beta-Si3N4 [P63/m], vacancy of N, charge 0, spin 1/2, on the N site with 3 Si at a mean 1.73 Å, about Cs symmetry, nucleus: N with 3 Si at 1.72 to 1.75 Å, 4.59 Å from the atom with the most spin
functional: DFT-HSE06
smallest-magnitude principal value of the ¹⁴N hyperfine tensor: 16.9 MHz
¹⁴N HFC principal value Aii (second largest in magnitude): 17.0 MHz
A(¹⁴N) principal value (largest in magnitude): 25.5 MHz
core-polarization correction to the ¹⁴N Fermi-contact hyperfine coupling: -2.49 MHz

single Rh atom on suspended pristine graphene, 6% biaxial tension applied
functional: HSE06+rVV10 on r2SCAN+rVV10 geometries
remark: the same calculation in r2SCAN+rVV10 missed its lab check
binding strength at the deepest site, measured from the isolated atom (positive if bound): 1.89 eV
energy of the transition state for crossing the sheet, with the free atom as zero: 2.03 eV

amorphous 10:1:1 indium-gallium-zinc oxide, O atom (neighbours Zn at 1.94 Å (which has 4 O), In at 2.05 Å (5 O), In at 2.12 Å (6 O); 3.88 Å from the defect) at an O vacancy holding one H (charge -1; as H on metal; the missing O was bonded to 4 In; nearest metals In at 2.2 Å, In at 2.2 Å, In at 2.2 Å, In at 2.3 Å and In at 3.6 Å)
functional: LAK on r2SCAN geometries
remark: such values missed their lab check; a learned potential made the glass; it may ionize in a larger cell; metals trap two of the electrons, and in HSE06 such forms are almost never as stable as charge +1; the sign means little, as η is near 1
C_Q(¹⁷O): -2.16 MHz
electric field gradient asymmetry parameter: 0.82

isolated Mn⁰–Pt⁰ atom pair, lowest-energy state found, classical scattering from the repulsive branch, Mn incident on Pt at rest, as a function of laboratory energy
functional: scalar-relativistic r2SCAN
remark: not checked against measurements
nuclear stopping cross-section Sn(E) at E = 128 eV: 183 eV Å²
nuclear stopping cross-section Sn(E) at E = 384 eV: 357 eV Å²
nuclear stopping cross-section Sn(E) at E = 1282 eV: 691 eV Å²
nuclear stopping cross-section Sn(E) at E = 3845 eV: 1150 eV Å²

Si(001)-2×1 with adsorbed H on all spectator sites, band of the Si-Si stretch of SiH2 bonded to Cl and Si (mixed with the motion of the slab's own bonds; one mode per cell) at the reacting site after the step SiH2Cl2(g) → SiH2Cl* + Cl* (at the two atoms of one dimer (bare Si and bare Si)), slab model with a cell area of 2.4 nm²
functional: r2SCAN+rVV10
remark: not checked against measurements; this method's intensities are noisy on Si and Ge, and weak ones by twofold or more; the product may have lower forms
IIR per cell (E ⊥ surface): 1.0 km/mol

clean Si(001)-2×1, with its top layer of Ge, reaction InCH3(g) → InCH3* (adsorption of a growth species), computational cell spanning 2.36 nm^2
functional: RPBE//r2SCAN+rVV10
remark: not checked against measurements
adsorption energy (negative if bound): -1.17 eV

gas-phase EI fragmentation pathway Ru(C2H4)(CO) + e⁻ → [Ru(C2H4)]⁺ + CO + 2e⁻
functional: r2SCAN-D4//ωB97X-D3(BJ)
remark: not checked against measurements; a ground state's spin is unsure
thermochemical threshold at 0 K: 9.23 eV

AlN, Mn replacing Al, defect conc. 1E20/cm3, q = -1, 5 unpaired e⁻, directional avg., excl. free-carrier scattering
functional: r2SCAN + T-matrix and Boltzmann transport
remark: this method missed its lab check on dopants that give free carriers; the defect's scattering is probably a little low; leaves out scattering by the defect's spin or reorientation
reduction in lattice thermal conductivity at 300 K: 50 %
1/κ_defective − 1/κ_pristine at 300 K: 2.9 m K/kW

isolated O⁰–Cu⁰ atom pair, zero of energy at infinitely separated atoms, lowest electronic state obtained
functional: scalar-relativistic MP2
remark: not checked against measurements
interaction potential at an internuclear distance of 0.4 Å: 903.9 eV
interaction potential at an internuclear distance of 0.45 Å: 626.8 eV
interaction potential at an internuclear distance of 0.5 Å: 442.7 eV
interaction potential at an internuclear distance of 0.6 Å: 234.4 eV
interaction potential at an internuclear distance of 0.7 Å: 132.1 eV
interaction potential at an internuclear distance of 0.8 Å: 77.24 eV

the reaction MoO2Cl* → MoO2* + Cl* on Mo(111)
functional: rev-vdW-DF2
remark: this method missed its lab check
activation energy (Ea) relative to the adsorbed reactant state: 0.26 eV

α-cristobalite SiO2(101) surface with a single-silanol density of 4.9 nm⁻², reaction O-Hf(C5H5)(NMe2)2* + H2O2 → O-Hf(C5H5)(NMe2)(OOH)* + HNMe2 (co-reactant's ligand exchange; following O-H* + HfCp(NMe2)3 → O-Hf(C5H5)(NMe2)2* + HNMe2; the grafted Hf is bonded to one O of the surface), 1.63 nm² simulation cell
functional: rev-vdW-DF2//r2SCAN+rVV10
remark: r2SCAN+rVV10 missed its lab check on barriers; a barrierless path may exist
barrier height referenced to the adsorbed state: 0.37 eV
ETS relative to separated reactants: -0.36 eV
reverse activation energy from the adsorbed products: 0.74 eV
overall energy barrier including desorption (largest rise from any state to a later one): 0.54 eV

amorphous 2:1:1 indium-gallium-zinc oxide, O atom (bonded to 2 In and 1 Ga; 2.30 Å from the defect) at an O vacancy (charge +2; the missing O was bonded to 2 In and 1 Ga; nearest metals In at 2.3 Å, Ga at 2.4 Å, In at 2.4 Å, In at 2.7 Å and Ga at 3.5 Å)
functional: HSE06 on r2SCAN geometries
remark: such values missed their lab check; a learned potential made the glass; includes a lasting rearrangement of the glass
C_Q(¹⁷O): 5.14 MHz

monoclinic HfO2 [P21/c], C on O's site next to N on O's site, charge +1, on the O site with 3 Hf at 2.04 to 2.14 Å
functional: DFT-r2SCAN
remark: such values missed their lab check
oxygen 1s initial-state core-level shift (CLS) in binding energy with respect to the pristine crystal, for the one atom with the lower value among 2 inequivalent types 2.6 Å from the center of the defect: 0.20 eV
initial-state chemical shift of the oxygen 1s binding energy, referenced to the perfect lattice, for the atom with the higher value of 2 distinct kinds lying 2.6 Å from the centre of the defect: 0.37 eV
ΔEB(O 1s) w.r.t. perfect bulk (initial-state approx., 1 atom, 2.8 Å from defect center): 0.36 eV
oxygen 1s initial-state core-level shift (CLS) in binding energy with respect to the pristine crystal, for the one atom with the lower value among 2 inequivalent types 2.9 Å from the center of the defect: 0.12 eV
initial-state chemical shift of the oxygen 1s binding energy, referenced to the perfect lattice, for the atom with the higher value of 2 distinct kinds lying 2.9 Å from the centre of the defect: 0.51 eV
ΔEB(O 1s) w.r.t. perfect bulk (initial-state approx., 1 atom, 3.2 Å from defect center): 0.17 eV

nitrogen incorporated in place of oxygen in a low-density amorphous InGaZnO4 network (mass density 4.75 g/cm³), O site with initial bond lengths O–Ga = 1.84 and 2.02 Å, O–In = 2.25 Å, O–Zn = 2.35 Å
functional: HSE06 (relaxed in HSE06)
remark: a learned potential made the glass; not checked against measurements, and a related check on crystals missed; one site in one model
(0/+1) donor level below the conduction band: 0.89 eV
(-1/0) acceptor level below the conduction band: 1.01 eV
(-1/+1) transition level above the valence band: 1.69 eV
(0/+1) donor level above the valence band: 1.75 eV
(-1/0) acceptor level above the valence band: 1.63 eV

wurtzite GaN with La on 33.3% of the cation sites, (0001) film at +3% biaxial strain, one quasi-random Ga32La16N48 cell
functional: DFT-r2SCAN
remark: not checked against measurements
a-axis length: 3.548 Å
lattice constant c: 5.368 Å

reaction Rh(hfac)(CO)2* + O* → Rh(CO)2* + CF3C(O)2CHC(CF3)O* on Rh(211), hfac: hexafluoroacetylacetonate
functional: harmonic transition-state theory on RPBE//rev-vdW-DF2
remark: the path may rise further; the barrier may be too low, as DFT didn't follow the whole path; a much lower path may exist; only an estimate, as no saddle converged
log10 of the forward rate coefficient in s⁻¹ per surface site at 200 °C, for unit coverages of the reactants: -2.9
log10 of the forward rate coefficient in s⁻¹ per surface site at 300 °C, for unit coverages of the reactants: -0.3
log10 of the forward rate coefficient in s⁻¹ per surface site at 400 °C, for unit coverages of the reactants: 1.5
log10 of the reverse reaction rate per site in s⁻¹ at unit coverages and 300 °C: 10.4